PBE0-D3(BJ) gives the gas-phase reaction InMe2Et → InHMe2 + C2H4 (remark: not checked against measurements) a ΔH^‡(298 K), single step of 146.9 kJ mol⁻¹ and a ΔS‡ (298 K, 1 bar), one step of -35 J/(mol K).
detailed balance with unit sticking on optB88-vdW//rev-vdW-DF2 predicts that SiF₃CH₃/NbSi₂(101̄2) (Si-terminated) (remark: the same calculation in rev-vdW-DF2 missed its lab check on binding energies) has a desorption rate constant at 200 °C, log10(k/s⁻¹) of 11.7, a desorption rate constant at 300 °C, log10(k/s⁻¹) of 12.2 and a desorption rate constant at 400 °C, log10(k/s⁻¹) of 12.6.
DFT (r2SCAN) predicts that an O atom (bonded to 1 In, 1 Ga and 1 Zn; 2.71 Å from the defect) at interstitial H (charge -1; as H on metal; nearest metals In at 1.8 Å, In at 2.0 Å, Ga at 3.0 Å, Ga at 3.0 Å and In at 3.1 Å) in amorphous InGaZnO4 (remark: not checked against measurements; a learned potential made the glass; usually not the lowest form at this charge; includes a lasting rearrangement of the glass; without the cell's charged background, about 0.2 eV higher per unit of positive charge; with the core hole its sign may differ) has an O 1s binding energy shift in the initial-state approximation, relative to the O mean in the pristine film of -0.18 eV and an initial-state O 1s core-level shift (CLS) from the same atom's binding energy in the pristine structure of 0.07 eV.
HSE06 ΔSCF predicts that an Al atom (bonded to 4 O at 1.72 to 1.78 Å; 3.4 Å from the defect's centre; 0.9 Å into the amorphous InGaZnO4 from the interface) at an O vacancy with added 2 F (charge 0; 0.5 Å into the amorphous Al2O3 from the interface) in a stack of a-Al₂O₃-coated a-InGaZnO₄ (remark: atoms' shifts narrowly missed their lab check; one small model of the interface; includes a wider rearrangement of the stack; atoms move off their sites; the frozen core made Al's shifts 12% off in test molecules; the band offset between the layers probably has the wrong sign) has an Al 2p CLS vs. mean BE inside defect-free a-Al₂O₃ of -0.39 eV.